Simulation summary

PBE+U run on CdMnV2O6 (space group Pmma) finished: E_form = -2.21 eV per atom
r2SCAN+U run on Bi2CoFeO6 (space group P4mm) finished: E_form = -1.39 eV per atom
PBE+U run on Pb2MnNbO6 (space group P1) finished: E_form = -2.10 eV per atom
r2SCAN meta-GGA run on Ca5PdCd2 (space group Fmmm) finished: E_form = -0.39 eV per atom
HSE06 hybrid DFT run on Ra2BiTaO6 (space group P4/mmm) finished: E_form = -2.44 eV per atom
r2SCAN+U run on MnF4 (space group I-42m) finished: E_form = -2.41 eV per atom; vs measured: MnF4 (phase not stated): formation enthalpy -1108 kJ/mol (298 K)
GGA-PBE run on NbReNi2B2 (space group Pmc2_1) finished: E_form = -0.43 eV per atom
GGA-PBE run on Cs5KAu4 (space group I4/m) finished: E_form = -0.19 eV per atom
GGA-PBE run on Cs4CoO4 (space group I-4) finished: E_form = -1.17 eV per atom
r2SCAN meta-GGA run on CdZnNCl (space group P3m1) finished: E_form = -0.23 eV per atom
r2SCAN+rVV10 run on Mg3TeS2 (space group Cmc2_1) finished: E_form = -1.42 eV per atom
r2SCAN meta-GGA run on Zr2Bi (space group I4/mmm) finished: E_form = -0.42 eV per atom
r2SCAN meta-GGA run on BiRhTe (space group Pca21) finished: E_form = -0.41 eV per atom
r2SCAN meta-GGA run on CuCr2Se4 (space group Fd-3m) finished: E_form = -0.71 eV per atom
r2SCAN+rVV10 run on CsPbCl3 (space group P2_13) finished: E_form = -1.77 eV per atom
HSEsol run on KRh2P2 (space group I4/mmm) finished: E_form = -0.89 eV per atom
GGA-PBE run on RePtB2 (space group R-3m) finished: E_form = -0.15 eV per atom
GGA-PBE run on Cu2Cd3P10 (space group R3m) finished: E_form = -0.15 eV per atom
r2SCAN+U+rVV10 run on BaCrO2 (space group Cmcm) finished: E_form = -2.42 eV per atom
r2SCAN meta-GGA run on VCr (space group Cmmm) finished: E_form = 0.06 eV per atom
HSE06 hybrid DFT run on NaLu2HF6 (space group P3) finished: E_form = -3.47 eV per atom
r2SCAN+rVV10 run on Cs3BiS3 (space group P213) finished: E_form = -1.16 eV per atom
r2SCAN+rVV10 run on NaVO2 (space group R-3m) finished: E_form = -2.44 eV per atom
GGA-PBE run on W2Ni3Si (space group R-3m) finished: E_form = -0.31 eV per atom